{"compound": "reaction Ta((CH3)3CN)(N(CH3)2)2* → Ta(N(CH3)2)2* + (CH3)3CN* on N-terminated ε-TaN(10-11)", "method": "RPBE//rev-vdW-DF2", "remark": "this method puts whole depositions too far uphill", "energy change of the surface reaction, each species adsorbed on its own [eV]": -0.13}
{"compound": "free-standing (001) slab of nonpolar orthorhombic (Pbcn) HfO2 with 4 cation layers", "system": "orientation given in the axes of a 4.9 × 5.7 × 5.2 Å cell, both faces clean", "method": "one-shot HSE06 on r2SCAN+rVV10 orbitals and geometries", "remark": "this method missed its lab check; the k-mesh can miss a band edge", "IP (bulk VBM, average of both sides) [eV]": 8.44}
{"compound": "H loss from SiH3CH3* to give SiH2CH3* and H* on the Si-terminated (112) facet of tetragonal-phase MoSi2 already carrying 14.5 F adatoms per nm²", "system": "slab cell with a surface area of 1.24 nm²", "method": "harmonic transition-state theory on RPBE//rev-vdW-DF2", "remark": "the layer has a lower arrangement that the search missed; the surface itself rearranges; the layer rearranges into a higher form than its reference, and a lower one may exist; may include a further rebuilding of the surface", "log₁₀ of the reaction probability per gas-surface collision at 300 °C, without blocking by the layer": -18.0}
{"compound": "the gas-phase dissociative ionization e⁻ + AsH2(OtBu) → AsH(OtBu) + H⁺ + 2 e⁻", "method": "ωB97M-V//ωB97X-D3(BJ)", "remark": "not checked against measurements", "thermochemical onset at 0 K [eV]": 16.33}
{"compound": "bare C54-TiSi2(001)", "system": "surface Si atom (bonded to 2 Si and 3 Ti, and to O of the adsorbate; 0.1 Å above the adsorbate-free surface's top heavy atom) beside adsorbed atomic O, coverage 0.64 per nm²", "method": "RPBE ΔSCF on r2SCAN+rVV10 geometries", "remark": "its lab check passed, but had no case like this; the thin slab distorts; the surface is metastable, as it has a lower form", "Si 2p3/2 core-level binding energy (CLBE, Fermi-level reference, aligned to one measured peak) [eV]": 99.81, "Si 2p3/2 relative binding energy (substrate line set to zero) [eV]": 0.73}
{"compound": "amorphous indium gallium zinc oxide with an atomic ratio of In:Ga:Zn = 3:2:1", "system": "O atom (bonded to 3 In and 1 Zn; 2.77 Å from the defect) at an O vacancy (charge +2; the missing O was bonded to 3 In and 1 Ga; nearest metals In at 2.1 Å, In at 2.5 Å, In at 2.5 Å, Ga at 2.8 Å and Ga at 3.7 Å)", "method": "HSE06 on r2SCAN geometries", "remark": "such values missed their lab check; a learned potential made the glass", "¹⁷O NMR quadrupolar coupling parameter C_Q [MHz]": 2.85}
{"compound": "H-terminated Si(111) (one H per surface Si atom)", "system": "etch step (*Si)SiH2(OH) + H(g) → *Si• + SiH3(OH)(g) (H• breaking the last Si-Si back bond), A_cell = 1.15 nm²", "method": "r2SCAN+rVV10", "remark": "not checked against measurements", "energy of the separated products relative to the separated reactants [eV]": -0.95}
{"compound": "amorphous Ga-Zn oxide (Ga:Zn = 2:1)", "system": "Ga atom (neighbours O at 1.81, 1.82, 1.85 and 1.91 Å; nearest metal Zn at 3.08 Å; 3.66 Å from the defect) at an O vacancy (charge +1; the missing O was bonded to 1 Ga and 2 Zn; nearest metals Zn at 1.5 Å, Ga at 2.0 Å, Zn at 2.8 Å, Ga at 3.0 Å and Zn at 3.1 Å)", "method": "LAK on r2SCAN geometries", "remark": "not checked against measurements; a learned potential made the glass; the isotropic part lacks core polarization; this form is never the stable one in HSE06", "isotropic hyperfine parameter for ⁶⁹Ga [MHz]": 42.3, "smallest-magnitude principal value of the ⁶⁹Ga hyperfine tensor [MHz]": 39.7, "intermediate-magnitude ⁶⁹Ga A-tensor principal component [MHz]": 40.1, "largest-magnitude principal value of the ⁶⁹Ga hyperfine tensor [MHz]": 47.1}
{"compound": "cubic Pd3In", "space_group": "Pm-3m, No. 221", "method": "r²SCAN", "remark": "not checked against measurements", "SF,open/SF,total [%]": 84, "contribution of closed hole sheets to the total Fermi surface area [%]": 12, "contribution of closed electron sheets to the total Fermi surface area [%]": 3}
{"compound": "amorphous SiO2 with 4.1 Si-CH3 groups/nm²", "system": "C atom (in C5H10O2; bonded to 3 H and C; one of 3 alike) of reacted tBuCOOH (turned into C6H13O2 (with CH3 from the slab, on Si)), adsorption density 0.69 nm⁻²", "method": "PBEsol ΔSCF on r2SCAN+rVV10 geometries", "remark": "its lab check passed, but had no case like this; one small patch, and a learned potential made the glass; other products may be lower", "C 1s XPS binding energy referred to the vacuum level of the surface before adsorption and calibrated to a single measured peak [eV]": 289.44}
{"compound": "dissociation of star-shaped C4* into CCC* and C* on Si-terminated CoSi2(111)", "system": "star-C4: three bare carbon atoms around a fourth", "method": "rev-vdW-DF2", "remark": "this method missed its lab check; the surface itself rearranges", "activation energy from the adsorbed reactant [eV]": 1.32}
{"compound": "clean Mo(110) compared with amorphous SiO2 with an OH density of 4.1 nm⁻²", "system": "initial uptake of MoCl5 after the inhibitor ethanol (100 Pa; a layer with a one-molecule gap in each cell wherever it stays), precursor partial pressure 10 Pa", "method": "transition-state theory on r2SCAN+rVV10 (no better than guessing on published processes)", "remark": "this method missed its lab check on sticking probabilities; first steps on ideal surfaces, not a film's selectivity; one patch of a glass that a learned potential made; the slab has a lower form; this approach missed its lab check on selectivity; uptake on Mo(110) is rough", "log10 of the uptake rate ratio of Mo(110) to SiO2 at 250 °C": 1.0}
{"compound": "hexagonal Ru", "space_group": "P6_3/mmc, No. 194", "system": "freestanding 1.71 nm (0001) film, 8-atomic-layer slab, ordered N adsorption on the top side at a coverage of 7.9 × 10¹⁴ atoms/cm², conduction along [11-20] at 300 K", "method": "RPBE on rescaled r2SCAN geometries", "remark": "not checked against measurements", "ballistic conductance normalised to width [G₀/nm]": 25.7, "specific ballistic conductance Gb/A [×10¹⁵ S/m²]": 1.15, "conductance per unit cross section relative to bulk in the ballistic limit": 0.804, "conductivity relative to bulk at the same constant relaxation time": 0.550, "G_bal/G_bal,clean along the same crystal direction": 0.774}
{"compound": "(10-11) twin boundary in corundum Al2O3", "method": "HSE06", "remark": "not checked against measurements; a lower structure may exist", "grain boundary formation energy [J m⁻²]": 1.210}
{"compound": "zincblende GaP", "system": "Mo_Ga, net charge: +1, unpaired electrons: 2, free-carrier scattering omitted", "method": "HSE06 (partly with r2SCAN force constants) + T-matrix and Boltzmann transport", "remark": "the same calculation in r2SCAN missed its lab check on dopants that give free carriers; the defect's scattering is probably a little low; leaves out scattering by the defect's spin or reorientation; from a small supercell, whose images affect the defect strongly", "kL (300 K, defect conc. 1e17 cm⁻³) [W/(m·K)]": 114, "phonon thermal conductivity at 300 K and a defect density of 1 × 10¹⁸ cm⁻³ [W/(m·K)]": 113, "lattice heat conductivity for 1 × 10¹⁹ defects per cubic centimeter at 300 K [W/(m·K)]": 103, "κL at 300 K with 1 × 10²⁰ defects/cm³ [W/(m·K)]": 65.2, "lattice thermal conductivity κL (300 K, 1e21 defects/cm³) [W/(m·K)]": 26.8}
{"compound": "an isolated pair of neutral P and Sb atoms", "system": "lowest electronic state found, head-on collision, by centre-of-mass energy", "method": "scalar-relativistic LDA", "remark": "not checked against measurements", "internuclear separation at closest approach for E = 1000 eV [Å]": 0.564}